Calculations on tetragonal AlZnTi6 (space group P4/mmm, No. 123) with DFT (r2SCAN) yield a R(450 nm) of 51 %, a R(550 nm) of 55 %, a R(633 nm) of 57 % and a R(650 nm) of 58 %.

With DFT (r2SCAN), we obtain for orthorhombic Rh5Ti2Ge (space group Pbam, No. 55) a R(450 nm) of 62 %, a R(550 nm) of 58 %, a R(633 nm) of 58 % and a R(650 nm) of 57 %.

Calculations on orthorhombic RhNbP (space group Pnma, No. 62) with DFT (r2SCAN) yield a R(450 nm) of 51 %, a R(550 nm) of 52 %, a R(633 nm) of 54 % and a R(650 nm) of 55 %.

With DFT (r2SCAN), we obtain for Sc4TaIr5 (space group P4/mmm) a R(450 nm) of 36 %, a R(550 nm) of 45 %, a R(633 nm) of 59 % and a R(650 nm) of 61 %.